{"formula": "Ag1 Ni2 Sc1", "sg": "No. 123", "case": "substitutional hafnium on the scandium site (Hf_{Sc}), site fraction 1/8", "xc": "SOGGA", "remark": "doubtful: it includes the strain energy of another functional's geometry", "substitution energy [eV]": 0.4}
{"formula": "T′-lanthanum copper oxide", "case": "substitutional cadmium on the lanthanum site (Cd_{La}), site fraction 1/10", "xc": "DFT-PBEsol", "substitution energy [eV]": 8.3}
{"formula": "Mg2SiO4", "sg": "P-3m1", "case": "Re substituting for Mg (site 1 of 2), 1 in 8", "xc": "DFT (LDA)", "remark": "doubtful: it includes the strain energy of another functional's geometry", "substitution energy [eV]": 8.3}
{"formula": "Ba2UZnO6", "sg": "Fm-3m", "case": "Os substituting for U, 1 in 4", "xc": "hybrid DFT (HSE06)", "remark": "doubtful: it includes the strain energy of another functional's geometry", "substitution energy [eV]": 10.1}
{"formula": "A15 Ti3Au", "case": "substitutional manganese on the titanium site (Mn_{Ti}), site fraction 1/24", "xc": "hybrid DFT (HSE06)", "remark": "doubtful: the cells may be in different spin or electronic states, so their differences needn't come from the stated change", "substitution energy [eV]": -0.8}
{"formula": "1T-niobium(IV) sulfide", "case": "substitutional copper on the niobium site (Cu_{Nb}), site fraction 1/9", "xc": "r2SCAN+D3(BJ)", "substitution energy [eV]": 3.4}
{"formula": "B4 Rh3 Sc1", "sg": "No. 176", "case": "substitutional yttrium on the scandium site (Y_{Sc}), site fraction 1/4", "xc": "hybrid DFT (HSE06)", "substitution energy [eV]": 0.9}
{"formula": "C3 Si2 Ta1", "sg": "No. 8", "case": "substitutional tungsten on the tantalum site (W_{Ta}) (site 2 of 2), site fraction 1/6", "xc": "DFT (r2SCAN)", "substitution energy [eV]": 1.1}
{"formula": "fergusonite lanthanum orthoniobate", "case": "substitutional lutetium on the lanthanum site (Lu_{La}), site fraction 1/4", "xc": "DFT-PBEsol", "substitution energy [eV]": 0.4}
{"formula": "L10 VIr", "sg": "No. 123", "case": "substitutional nickel on the iridium site (Ni_{Ir}), site fraction 1/16", "xc": "hybrid DFT (HSE06)", "remark": "doubtful: the cells may differ in a second way, such as a distortion that only some of them made, so their differences needn't come from the stated change", "substitution energy [eV]": 0.4}
{"formula": "F6 H1 Sn1 Tl1", "sg": "No. 1", "case": "substitutional antimony on the tin site (Sb_{Sn}), site fraction 1/4", "xc": "WC", "remark": "doubtful: it includes the strain energy of another functional's geometry", "substitution energy [eV]": 1.8}
{"formula": "CsRb4Br5", "sg": "Immm", "case": "K substituting for Rb (site 2 of 2), 1 in 12", "xc": "PET-OMat-S (machine-learned potential)", "substitution energy [eV]": 0.1}
{"formula": "ordered In0.5Al0.5S", "sg": "No. 12", "case": "substitutional iodine on the sulfur site (I_{S}) (2-fold site), site fraction 1/16", "xc": "DFT (LDA)", "remark": "doubtful: it includes the strain energy of another functional's geometry", "substitution energy [eV]": 0.7}
{"formula": "Al1 Ga2 La4", "sg": "No. 166", "case": "substitutional tin on the gallium site (Sn_{Ga}), site fraction 1/8", "xc": "BLYP", "remark": "doubtful: it includes the strain energy of another functional's geometry", "substitution energy [eV]": -0.3}
{"formula": "ordered In0.5Ga0.5P0.5Sb0.5", "sg": "No. 156", "case": "substitutional tellurium on the antimony site (Te_{Sb}), site fraction 1/9", "xc": "r2SCAN+D4", "remark": "doubtful", "substitution energy [eV]": 0.3}
{"formula": "YAlO3", "sg": "Pnma", "case": "Co substituting for Al, 1 in 8", "xc": "hybrid DFT (HSE06)", "remark": "doubtful: two programs disagree under PBEsol", "substitution energy [eV]": 5.0}